Computed values

Calculations on Co2IrRu (I-4m2, no. 119) with r²SCAN yield a calculated E_gap of 0.00 eV.
With HSE06, we obtain for Co2O4Si (I-42d, no. 122) a HSE06 mean altermagnetic band splitting of 0.028 eV.
With r²SCAN, we obtain for GaMo2O6 (P4_2/mnm, no. 136) a bulk modulus B of 257 GPa.
Calculations on the (010) surface plane of AlNaTe2 (Pmc2_1, no. 26) with r²SCAN yield a specific surface energy of 0.16 J/m2.